* 2×1-reconstructed Si(100) with each dimer atom terminated by one H, reaction Si-H* + HfBr4 → Si-HfBr3* + HBr (ligand exchange on a hydrogen-ended surface), A = 1.18 nm² per surface cell: ωB97M-V//r2SCAN+rVV10 (remark: not checked against measurements) activation energy with respect to the adsorbed reactant 1.83 eV, ETS − E(separated reactants) 1.23 eV, backward barrier from the adsorbed products 0.26 eV, overall barrier height, largest energy difference between any state and a later, higher one, counting desorption 1.93 eV
* clean TiN(100) surface, reaction [C6H5S]* + Ru(tmm)(CO)3 → [C6H5S]Ru(tmm)(CO)2* + CO (Ru(tmm)(CO)3 = tricarbonyl(trimethylenemethane)ruthenium) at a full inhibitor layer of benzenethiol (bound by PhSH → C6H5S* + ½ H2; 2.8 per nm²), less one molecule per cell,, A = 1.78 nm² per cell: optB88-vdW//r2SCAN+rVV10 (remark: not checked against measurements; an unconfirmed saddle; its electronic state is in doubt) energy barrier with respect to the adsorbed state 1.57 eV